Computed values

Compound & System & Functional & Remark & Result \\
\hline
H-covered AlN(0001) & neutral Ga atom on Al's site, H on three top atoms in four, 1.00 nm² cell & r2SCAN+rVV10 & - & mean length of the Ga atom's bonds to the host (in the top atomic layer (a covered site)) 1.99 Å; mean length of the Ga atom's bonds to the host (in the top atomic layer (a threefold site)) 1.88 Å; mean length of the Ga atom's bonds to the host (in the third atomic layer) 1.95 Å; mean length of the Ga atom's bonds to the host (in the fifth atomic layer) 1.95 Å \\
bare InN(0001)-2×2 surface with In adatoms & neutral Ga atom on In's site, 1.30 nm² surface cell & r2SCAN+rVV10 & its electronic state is in doubt & mean length of the Ga atom's bonds to the host (in an adatom's place) 2.65 Å; mean length of the Ga atom's bonds to the host (in the top atomic layer (a threefold site)) 1.91 Å; mean Ga–host bond distance with Ga in the 3rd atomic layer 1.97 Å \\
clean Si(001)-2×1, with its top layer of Sb & neutral Ga atom on Si's site, 2.36 nm² cell & r2SCAN+rVV10 & - & average bond length between Ga in the second atomic layer and its host neighbors 2.54 Å; mean length of the Ga atom's bonds to the host (in the third atomic layer (between the dimer rows)) 2.42 Å; mean length of the Ga atom's bonds to the host (in the fourth atomic layer (between the dimer rows)) 2.41 Å; mean length of the Ga atom's bonds to the host (in the fourth atomic layer (under a dimer row)) 2.37 Å; mean bond length ⟨d(Ga–host)⟩ for Ga at a site in the 6th atomic layer 2.38 Å; mean length of the Ga atom's bonds to the host (in the ninth atomic layer) 2.38 Å \\